First-principles data

We ran r²SCAN on hydrogen interstitial near the heterointerface of an amorphous La2O3 film on amorphous SiO2 (1.6 Å into the amorphous La2O3 from interface 2, bonded to 1 La + 1 O at charge +1, bonded to 4 La at charge -1) (remark: one site in one model; shallow levels aren't counted; includes a wider rearrangement of the stack; its depth differs with its charge) and found that its equilibrium trap charge state with EF at Ev of a-La2O3 is 1 e and its defect charge state with the Fermi level at the conduction band edge of amorphous La2O3 is -1 e.

When oxygen vacancy near the a-La2O3/a-HfO2 interface (3.5 Å into the amorphous La2O3 from interface 1, at a site bonded to 4 La) is calculated with HISS (remark: one site in one model; shallow levels aren't counted; the defect moves or rebonds away from this site; includes a wider rearrangement of the stack; a charge that is stable in HSE06 wasn't tried in r2SCAN; a lower structure may be missing), the equilibrium trap charge state with EF at Ev of a-La2O3 is 2 e and the defect charge state with the Fermi level at the conduction band edge of amorphous La2O3 is -2 e.